crystal, symmetry, case, theory, remark, result
amorphous In2O3, -, "O atom (neighbours In at 2.07 Å (which has 4 O), In at 2.11 Å (5 O), In at 2.16 Å (6 O); 2.58 Å from the defect) at an O vacancy (charge 0; the missing O was bonded to 3 In; nearest metals In at 1.7 Å, In at 2.1 Å, In at 2.3 Å, In at 3.3 Å and In at 4.0 Å)", LAK ΔSCF on r2SCAN geometries, not checked against measurements; a learned potential made the glass; the structure isn't a minimum in HSE06; it may ionize in a larger cell, core-level O 1s binding-energy shift (relative to its element's mean in the defect-free film) -0.18 eV
model 3 of the SiO2/Si(001) interface, -, O atom (bonded to 2 Si at 1.60 Å with an angle of 156°; 2.9 Å from the defect's centre; 4.6 Å into the amorphous SiO2 from the interface) at an O dangling bond (backed by one Si) with F in place of the O (charge 0; 5.4 Å into the amorphous SiO2 from the interface) in a stack, HSE06 ΔSCF, atoms' shifts narrowly missed their lab check; one small model of the interface, core-level O 1s binding-energy shift (relative to the same atom without the defect) -0.37 eV
hydroxylated (-111) surface of monoclinic HfO2 with 2.3 terminal and 2.3 bridging OH groups per nm², -, "O atom (in C2F3O2; bonded to C, and to Hf of the surface; one of 2 alike) of reacted CF3COOH (split into C2F3O2 (on Hf) and H (on O)), areal coverage of 0.76 per square nanometer", r2SCAN ΔSCF on r2SCAN+rVV10 geometries, not checked against measurements; other products may be lower, core-level O 1s binding-energy shift (relative to O bonded to C in gaseous CF3COOH) -1.77 eV; initial-state part of the O 1s shift (relative to O bonded to C in gaseous CF3COOH) 0.12 eV; final-state (screening) part of the O 1s shift (relative to O bonded to C in gaseous CF3COOH) -1.89 eV
"amorphous mixed oxide of indium, gallium and zinc in the atomic proportions 4:2:3", -, "random atom, no defects", HSE06 ΔSCF on r2SCAN geometries, not checked against measurements; a learned potential made the glass, "core-level O 1s binding-energy shift (relative to its element's mean in the defect-free film, mean over the 4 sites where it's bonded to 2 In and 1 Zn) -0.19 eV; core-level O 1s binding-energy shift (relative to its element's mean in the defect-free film, mean over the 3 sites where it's bonded to 2 In and 2 Zn) -0.41 eV; core-level O 1s binding-energy shift (relative to its element's mean in the defect-free film, mean over the 5 sites where it's bonded to 3 In and 1 Zn) -0.16 eV; core-level O 1s binding-energy shift (relative to its element's mean in the defect-free film, mean over the 7 sites where it's bonded to 1 In and 2 Ga) 0.09 eV; core-level O 1s binding-energy shift (relative to its element's mean in the defect-free film, mean over the 9 sites where it's bonded to 1 In, 1 Ga and 1 Zn) -0.01 eV; core-level Zn 2p binding-energy shift (relative to its element's mean in the defect-free film, mean over 12 sites) 0.13 eV"
amorphous InGaZnO4 of low density (5.53 g/cm³), -, "O atom (of a hydroxyl; neighbours Zn at 2.05 Å (which has 4 O), In at 2.16 Å (6 O), In at 2.57 Å (6 O); H at 0.968 Å; 0.97 Å from the defect) at interstitial H (charge +1; as a hydroxyl; nearest metals Zn at 2.4 Å, In at 2.6 Å, In at 2.7 Å, Ga at 2.9 Å and In at 3.4 Å)", LAK ΔSCF on r2SCAN geometries, "a learned potential made the glass; includes a lasting rearrangement of the glass; without the cell's charged background, about 0.2 eV higher per unit of positive charge", core-level O 1s binding-energy shift (relative to its element's mean in the defect-free film) 1.22 eV
monoclinic ZrO2, "P2_1/c, monoclinic", "germanium-for-zirconium substitution, charge -2, atom: O with 3 Zr at 2.10 to 2.16 Å and 1 Ge at 2.70 Å, 2.7 Å from the defect", r2SCAN ΔSCF, such values missed their lab check, core-level O 1s binding-energy shift (relative to the same site in the perfect crystal) -0.92 eV; core-level O 1s binding-energy shift (relative to the mean over O's sites in the perfect crystal) -0.70 eV; initial-state part of the O 1s shift (relative to the same site in the perfect crystal) -0.82 eV; final-state (screening) part of the O 1s shift (relative to the same site in the perfect crystal) -0.10 eV
pristine anatase TiO2(101), -, "O atom (in ClMoO2; bonded to Mo, and to Ti of the surface) of the adsorbed product of the step MoO2Cl2 → MoO2Cl* + Cl*, areal coverage of 0.86 per square nanometer", HSE06 ΔSCF on r2SCAN+rVV10 geometries, not checked against measurements; the product may have lower forms, core-level O 1s binding-energy shift (relative to O bonded to Mo in gaseous MoO2Cl2) -1.85 eV
(101) surface of α-cristobalite SiO2 with a single-silanol density of 4.9 nm⁻², -, "O atom (in Cl3H2HfO2Y; bonded to 2 H and Y) of the adsorbed product of the step Y-O-H* + HfCl4 → Y-O-HfCl3* + HCl (earlier: YCp3 binds at O-H and loses Cp as CpH, then H2O replaces the grafted group's Cp with OH, releasing CpH (twice)), areal coverage of 0.61 per square nanometer", PBEsol ΔSCF on r2SCAN+rVV10 geometries, "not checked against measurements; one OH had gained or lost an atom beforehand, which the equation doesn't show; the product may have lower forms", core-level O 1s binding-energy shift (relative to O bonded to 2 H in gaseous H2O) -0.15 eV